Calculated properties

GGA-PBE run on MgMn₂Se₃ (Cmcm), biaxially strained by -1.5% in the (001) plane finished: calculated Eg (direct) = 0.441 eV
GGA-PBEsol run on AgAlPt3O8 (R3m), -1% biaxial strain in the (0001) plane finished: calculated Eg (direct) = 1.039 eV